First-principles data

LAK on r2SCAN geometries predicts that a Ga atom (bonded to 4 O; 3.48 Å from the defect) at an O vacancy holding one H (charge +1; as H on metal; the missing O was bonded to 2 In and 2 Ga; nearest metals In at 2.2 Å, Ga at 2.4 Å, Ga at 2.4 Å, In at 2.8 Å and Ga at 3.4 Å) in amorphous ternary oxide containing indium and gallium in a mole ratio of 1 to 1 (remark: such values missed their lab check; a learned potential made the glass) has a quadrupole coupling C_Q of ⁷¹Ga of -14.5 MHz. LAK on r2SCAN geometries predicts that a Ga atom (bonded to 4 O; 3.56 Å from the defect) at an O vacancy (charge +2; the missing O was bonded to 2 Ga and 1 Zn; nearest metals Ga at 2.5 Å, Ga at 2.9 Å, Zn at 3.0 Å, Ga at 3.6 Å and In at 3.8 Å) in InGaZnO$_{4}$ (amorphous, low density, 4.75 g/cm³) (remark: such values missed their lab check; a learned potential made the glass; the sign means little, as η is near 1) has a quadrupole coupling C_Q of ⁷¹Ga of -11.2 MHz. LAK on r2SCAN geometries gives a Ga atom (with a share of the trapped electrons; neighbours O at 1.90, 1.98, 2.03 and 2.18 Å; nearest metal Ga at 2.53 Å; 1.55 Å from the defect) at an O vacancy holding one H (charge -1; as H on metal; the missing O was bonded to 3 Ga; nearest metals Ga at 1.4 Å, Ga at 1.6 Å, Ga at 2.2 Å, Ga at 3.4 Å and Zn at 3.4 Å) in amorphous ternary oxide containing gallium and zinc in a mole ratio of 2 to 1 (remark: such values missed their lab check; a learned potential made the glass; metals trap two of the electrons, and in HSE06 such forms are almost never as stable as charge +1) a quadrupole coupling C_Q of ⁷¹Ga of -19.4 MHz and a field-gradient asymmetry η of 0.47. r2SCAN gives a Ga atom (bonded to 5 O; 3.82 Å from the defect) at interstitial H (charge -1; as a hydroxyl; nearest metals Zn at 2.3 Å, Ga at 2.4 Å, Ga at 2.4 Å, In at 2.8 Å and In at 2.9 Å) in a-In–Ga–Zn–O with cation ratio In:Ga:Zn = 2:2:1 (remark: such values missed their lab check; a learned potential made the glass; it may ionize in a larger cell; metals trap two of the electrons, and in HSE06 such forms are almost never as stable as charge +1; the sign means little, as η is near 1) a quadrupole coupling C_Q of ⁷¹Ga of -6.6 MHz and a field-gradient asymmetry η of 0.92. r2SCAN with semicore states gives a Ga atom (bonded to 4 O at 1.82 to 1.86 Å) in a-In–Ga–Zn–O with cation ratio In:Ga:Zn = 1:2:1 (undefected host, quenched structure no. 3) (remark: such values missed their lab check; a learned potential made the glass; the sign means little, as η is near 1) a quadrupole coupling C_Q of ⁷¹Ga of 10.1 MHz. HSE06 on r2SCAN geometries predicts that a Ga atom (bonded to 5 O; 3.91 Å from the defect) at an O vacancy holding one H (charge +1; as H on metal; the missing O was bonded to 3 In and 1 Zn; nearest metals In at 1.9 Å, In at 2.5 Å, In at 2.5 Å, Zn at 2.6 Å and In at 3.3 Å) in a-In–Ga–Zn–O with cation ratio In:Ga:Zn = 5:1:3 (remark: such values missed their lab check; a learned potential made the glass; includes a lasting rearrangement of the glass) has a quadrupole coupling C_Q of ⁷¹Ga of -15.9 MHz. LAK on r2SCAN geometries gives a Ga atom (bonded to 5 O; 3.36 Å from the defect) at an O vacancy holding one H (charge +1; as H on metal; the missing O was bonded to 2 In and 2 Zn; nearest metals Zn at 1.8 Å, Zn at 1.9 Å, In at 2.2 Å, In at 2.6 Å and Ga at 3.4 Å) in a-In–Ga–Zn–O with cation ratio In:Ga:Zn = 2:1:2 (remark: such values missed their lab check; a learned potential made the glass) a quadrupole coupling C_Q of ⁷¹Ga of -13.2 MHz. r2SCAN predicts that a Ga atom (bonded to 4 O; 3.98 Å from the defect) at an O vacancy (charge +2; the missing O was bonded to 3 Ga; nearest metals Ga at 2.0 Å, Ga at 2.1 Å, Ga at 2.7 Å, Ga at 3.0 Å and Ga at 3.0 Å) in a-Ga$_{2}$O$_{3}$ (remark: such values missed their lab check; a learned potential made the glass) has a quadrupole coupling C_Q of ⁷¹Ga of -7.7 MHz and a field-gradient asymmetry η of 0.69. LAK on r2SCAN geometries predicts that a Ga atom (bonded to 4 O; 3.56 Å from the defect) at interstitial H (charge -1; as a hydroxyl; nearest metals Zn at 2.5 Å, Ga at 2.5 Å, Ga at 2.6 Å, Ga at 2.8 Å and Ga at 3.2 Å) in a-In–Ga–Zn–O with cation ratio In:Ga:Zn = 2:3:1 (remark: such values missed their lab check; a learned potential made the glass; metals trap two of the electrons, and in HSE06 such forms are almost never as stable as charge +1) has a quadrupole coupling C_Q of ⁷¹Ga of 6.4 MHz. r2SCAN with semicore states predicts that a Ga atom (bonded to 6 O at 1.91 to 2.34 Å) in a-In–Ga–Zn–O with cation ratio In:Ga:Zn = 1:3:2 (undefected host, quenched structure no. 1) (remark: such values missed their lab check; a learned potential made the glass) has a quadrupole coupling C_Q of ⁷¹Ga of 20.6 MHz. LAK on r2SCAN geometries gives a Ga atom (bonded to 4 O at 1.79 to 1.90 Å) (the higher in coupling of 2 such) in a-In–Ga–Zn–O with cation ratio In:Ga:Zn = 3:2:1 (undefected host, quenched structure no. 1) (remark: such values missed their lab check; a learned potential made the glass) a quadrupole coupling C_Q of ⁷¹Ga of 16.9 MHz. LAK on r2SCAN geometries predicts that a Ga atom (bonded to 4 O and 1 H; to 4 O without the defect; 1.97 Å from the defect) at interstitial H (charge -1; as H on metal; nearest metals In at 1.9 Å, Ga at 2.0 Å, Ga at 2.1 Å, Ga at 2.8 Å and Zn at 3.4 Å) in a-In–Ga–Zn–O with cation ratio In:Ga:Zn = 4:2:3 (remark: such values missed their lab check; a learned potential made the glass; usually not the lowest form at this charge) has a quadrupole coupling C_Q of ⁷¹Ga of -17.5 MHz. LAK on r2SCAN geometries predicts that a Ga atom (bonded to 4 O at 1.80 to 1.87 Å) in a-In–Ga–Zn–O with cation ratio In:Ga:Zn = 1:1:2 (undefected host, quenched structure no. 2) (remark: such values missed their lab check; a learned potential made the glass; the sign means little, as η is near 1) has a quadrupole coupling C_Q of ⁷¹Ga of 12.8 MHz. r2SCAN with semicore states predicts that a Ga atom (bonded to 5 O at 1.83 to 2.00 Å) in amorphous ternary oxide containing indium and gallium in a mole ratio of 1 to 2 (undefected host, quenched structure no. 1) (remark: such values missed their lab check; a learned potential made the glass) has a quadrupole coupling C_Q of ⁷¹Ga of -19.2 MHz. r2SCAN predicts that a Ga atom (bonded to 5 O at 1.89 to 2.16 Å) in amorphous ternary oxide containing gallium and zinc in a mole ratio of 5 to 1 (undefected host, quenched structure no. 2) (remark: such values missed their lab check; a learned potential made the glass) has a quadrupole coupling C_Q of ⁷¹Ga of -11.6 MHz and a field-gradient asymmetry η of 0.60.